Calculated properties

[r2SCAN+rVV10] AgC2N2H4S (P-1): electrons per atom (filled shells, Ag 4d) = 9.8, band centre from the valence band top (filled shells, Ag 4d) = -2.68 eV, electrons per atom (filled shells, C 2p) = 2.5, band centre from the valence band top (filled shells, C 2p) = -5.55 eV, electrons per atom (filled shells, N 2p) = 3.9, band centre from the valence band top (filled shells, N 2p) = -5.30 eV
[r²SCAN] tetragonal LaOF (P4/nmm): electrons per atom (filled shells, F 2p) = 5.5, band centre from the valence band top (filled shells, F 2p) = -3.67 eV
[r²SCAN] AlCuLa6 (I4/mmm): electrons per atom (filled shells, La 5d) = 2.3, band centre from the Fermi level (filled shells, La 5d) = -1.11 eV, electrons per atom (filled shells, La 4f) = 0.1, band centre from the Fermi level (filled shells, La 4f) = -0.76 eV, electrons per atom (filled shells, Cu 3d) = 9.7, band centre from the Fermi level (filled shells, Cu 3d) = -2.75 eV
[r²SCAN] Er4Te4O26S4 (P-1): electrons per atom (filled shells, S 3p) = 1.2, band centre from the valence band top (filled shells, S 3p) = -6.34 eV, electrons per atom (filled shells, O 2p) = 4.9, band centre from the valence band top (filled shells, O 2p) = -2.58 eV
[r²SCAN] Cd5As3O12Cl (P63/m): electrons per atom (filled shells, O 2p) = 5.1, band centre from the valence band top (filled shells, O 2p) = -2.77 eV, electrons per atom (filled shells, Cl 3p) = 5.7, band centre from the valence band top (filled shells, Cl 3p) = -1.96 eV
[r²SCAN] KIrP2O8 (C2/m): electrons per atom (filled shells, K 3p) = 6.0, band centre from the valence band top (filled shells, K 3p) = -11.04 eV, electrons per atom (filled shells, Ir 5d) = 6.4, band centre from the valence band top (filled shells, Ir 5d) = -4.03 eV, electrons per atom (filled shells, P 3p) = 1.1, band centre from the valence band top (filled shells, P 3p) = -5.61 eV
[r²SCAN] Al2Ti3Hf (P-3m1): electrons per atom (filled shells, Hf 5d) = 3.2, band centre from the Fermi level (filled shells, Hf 5d) = -1.68 eV, electrons per atom (filled shells, Ti 3d) = 2.9, band centre from the Fermi level (filled shells, Ti 3d) = -1.21 eV, electrons per atom (filled shells, Al 3p) = 2.5, band centre from the Fermi level (filled shells, Al 3p) = -2.24 eV
[r²SCAN] BiGdO4 (P21/c): electrons per atom (filled shells, Bi 6p) = 1.1, band centre from the valence band top (filled shells, Bi 6p) = -3.81 eV, electrons per atom (filled shells, O 2p) = 4.9, band centre from the valence band top (filled shells, O 2p) = -1.74 eV
[r²SCAN] Y2Na2B2TeO10 (P21/c): electrons per atom (filled shells, Y 4d) = 1.1, band centre from the valence band top (filled shells, Y 4d) = -2.71 eV, electrons per atom (filled shells, B 2p) = 1.0, band centre from the valence band top (filled shells, B 2p) = -4.04 eV, electrons per atom (filled shells, Te 5s) = 0.7, band centre from the valence band top (filled shells, Te 5s) = -9.48 eV
[r2SCAN+rVV10] In2ZnTeS3 (P2/m): electrons per atom (filled shells, Zn 3d) = 10, band centre from the valence band top (filled shells, Zn 3d) = -6.49 eV, electrons per atom (filled shells, In 5s) = 1.0, band centre from the valence band top (filled shells, In 5s) = -6.39 eV, electrons per atom (filled shells, In 5p) = 1.6, electrons per atom (filled shells, Te 5s) = 1.8
[r2SCAN+rVV10] La4AsS3 (Pm-3m): electrons per atom (filled shells, La 5d) = 2.0, electrons per atom (filled shells, La 4f) = 0.2, band centre from the Fermi level (filled shells, La 4f) = -2.42 eV, electrons per atom (filled shells, As 4s) = 1.4, band centre from the Fermi level (filled shells, As 4s) = -10.67 eV, electrons per atom (filled shells, As 4p) = 3.7
[r²SCAN] AlTaNi2 (P63/mmc): electrons per atom (filled shells, Ni 3d) = 8.8, band centre from the Fermi level (filled shells, Ni 3d) = -2.66 eV, electrons per atom (filled shells, Ta 5d) = 4.0, band centre from the Fermi level (filled shells, Ta 5d) = -2.96 eV, electrons per atom (filled shells, Al 3p) = 2.6, band centre from the Fermi level (filled shells, Al 3p) = -3.63 eV
[r²SCAN] AgCuSn2S4 (Fmm2): electrons per atom (filled shells, Sn 5p) = 1.9, electrons per atom (filled shells, S 3p) = 4.7, band centre from the Fermi level (filled shells, S 3p) = -3.96 eV
[r²SCAN] BiSbTeO6 (P-31c): electrons per atom (filled shells, Bi 6s) = 1.9, band centre from the valence band top (filled shells, Bi 6s) = -9.59 eV, electrons per atom (filled shells, Bi 6p) = 1.2, band centre from the valence band top (filled shells, Bi 6p) = -5.17 eV, electrons per atom (filled shells, Sb 5s) = 0.7, band centre from the valence band top (filled shells, Sb 5s) = -9.38 eV
[r²SCAN] IrCuAgF6 (P42nm): electrons per atom (filled shells, F 2p) = 5.6, band centre from the Fermi level (filled shells, F 2p) = -5.53 eV
[r2SCAN+rVV10] Sr2TlKCl6 (R3): electrons per atom (filled shells, K 3p) = 6.0, band centre from the valence band top (filled shells, K 3p) = -11.60 eV, electrons per atom (filled shells, Tl 6s) = 2.0, band centre from the valence band top (filled shells, Tl 6s) = -2.71 eV, electrons per atom (filled shells, Tl 6p) = 0.7, electrons per atom (filled shells, Cl 3p) = 5.8
[r²SCAN] YNbO8Se2 (Cmce): electrons per atom (filled shells, Y 4d) = 1.1, band centre from the valence band top (filled shells, Y 4d) = -4.15 eV, electrons per atom (filled shells, Nb 4d) = 2.5, band centre from the valence band top (filled shells, Nb 4d) = -3.79 eV, electrons per atom (filled shells, Se 4p) = 2.0, band centre from the valence band top (filled shells, Se 4p) = -5.61 eV
[r²SCAN] Co2SnAs (P21/c): electrons per atom (filled shells, Co 3d) = 8.0, band centre from the Fermi level (filled shells, Co 3d) = -1.95 eV, electrons per atom (filled shells, Sn 5s) = 1.5, band centre from the Fermi level (filled shells, Sn 5s) = -7.88 eV, electrons per atom (filled shells, Sn 5p) = 2.7, band centre from the Fermi level (filled shells, Sn 5p) = -3.88 eV
[r2SCAN+rVV10] Ti3MgS6 (P-3m1): electrons per atom (filled shells, Ti 3d) = 2.7, band centre from the Fermi level (filled shells, Ti 3d) = -3.29 eV, electrons per atom (filled shells, S 3p) = 4.7, band centre from the Fermi level (filled shells, S 3p) = -3.99 eV
[r2SCAN+rVV10] C13H11NO5S (P-1): electrons per atom (filled shells, C 2p) = 2.6, band centre from the valence band top (filled shells, C 2p) = -4.65 eV, electrons per atom (filled shells, H 1s) = 0.7, band centre from the valence band top (filled shells, H 1s) = -5.06 eV, electrons per atom (filled shells, O 2p) = 4.5, band centre from the valence band top (filled shells, O 2p) = -3.55 eV
[r2SCAN+U] ZnCo(HPO3)2·5H2O (P-1): electrons per atom (filled shells, Zn 3d) = 9.9, band centre from the valence band top (filled shells, Zn 3d) = -4.93 eV, electrons per atom (filled shells, Co 3d) = 7.2, band centre from the valence band top (filled shells, Co 3d) = -2.01 eV, electrons per atom (filled shells, H 1s) = 0.5, band centre from the valence band top (filled shells, H 1s) = -6.71 eV
[r²SCAN] Sb2O13Se4 (Pc): electrons per atom (filled shells, Sb 5s) = 0.7, band centre from the valence band top (filled shells, Sb 5s) = -9.36 eV, electrons per atom (filled shells, Sb 5p) = 1.0, band centre from the valence band top (filled shells, Sb 5p) = -5.86 eV, electrons per atom (filled shells, Se 4p) = 2.0, band centre from the valence band top (filled shells, Se 4p) = -5.28 eV
[r2SCAN+rVV10] ScAuCaTe3 (P21/m): electrons per atom (filled shells, Te 5p) = 4.8, band centre from the valence band top (filled shells, Te 5p) = -2.95 eV
[r2SCAN+rVV10] C8H10K2O10 (P21/c): electrons per atom (filled shells, K 3p) = 6.0, band centre from the valence band top (filled shells, K 3p) = -10.72 eV, electrons per atom (filled shells, H 1s) = 0.5, band centre from the valence band top (filled shells, H 1s) = -5.85 eV, electrons per atom (filled shells, C 2p) = 2.3, band centre from the valence band top (filled shells, C 2p) = -4.80 eV
[r²SCAN] Ru4Ni2La3 (P-1): electrons per atom (filled shells, La 5d) = 2.3, band centre from the Fermi level (filled shells, La 5d) = -2.52 eV, electrons per atom (filled shells, La 4f) = 0.3, band centre from the Fermi level (filled shells, La 4f) = -1.63 eV, electrons per atom (filled shells, Ni 3d) = 8.8, band centre from the Fermi level (filled shells, Ni 3d) = -1.68 eV
[r2SCAN+U] Ni2CuTeO6 (P1): electrons per atom (filled shells, Te 5p) = 1.3, band centre from the valence band top (filled shells, Te 5p) = -6.16 eV, electrons per atom (filled shells, O 2p) = 5.1, band centre from the valence band top (filled shells, O 2p) = -3.38 eV
[r²SCAN] HfAgKF6 (P312): electrons per atom (filled shells, K 3p) = 6.0, band centre from the valence band top (filled shells, K 3p) = -11.19 eV, electrons per atom (filled shells, Ag 4d) = 10, band centre from the valence band top (filled shells, Ag 4d) = -0.50 eV, electrons per atom (filled shells, Hf 5d) = 1.4, band centre from the valence band top (filled shells, Hf 5d) = -4.65 eV
[r²SCAN] Sr4N2S (Cmcm): electrons per atom (filled shells, N 2p) = 4.8, band centre from the valence band top (filled shells, N 2p) = -0.69 eV, electrons per atom (filled shells, S 3p) = 5.4, band centre from the valence band top (filled shells, S 3p) = -3.13 eV
[r2SCAN+rVV10] Co(NH3)3(CN)3 (R-3): electrons per atom (filled shells, Co 3d) = 7.5, band centre from the valence band top (filled shells, Co 3d) = -1.28 eV, electrons per atom (filled shells, C 2p) = 2.5, band centre from the valence band top (filled shells, C 2p) = -3.19 eV, electrons per atom (filled shells, N 2p) = 4.0, band centre from the valence band top (filled shells, N 2p) = -3.95 eV
[r²SCAN] Al40Ba21 (P31m): electrons per atom (filled shells, Ba 5p) = 5.9, band centre from the Fermi level (filled shells, Ba 5p) = -14.01 eV, electrons per atom (filled shells, Al 3p) = 2.6, band centre from the Fermi level (filled shells, Al 3p) = -2.39 eV
[r²SCAN] MgLaN3 (P-1): electrons per atom (filled shells, La 5d) = 1.6, band centre from the Fermi level (filled shells, La 5d) = -3.41 eV, electrons per atom (filled shells, La 4f) = 0.3, band centre from the Fermi level (filled shells, La 4f) = -2.18 eV, electrons per atom (filled shells, N 2p) = 3.8, band centre from the Fermi level (filled shells, N 2p) = -4.48 eV
[r²SCAN] RhZr2Ge2 (C2/m): electrons per atom (filled shells, Ge 4p) = 2.9, band centre from the Fermi level (filled shells, Ge 4p) = -3.59 eV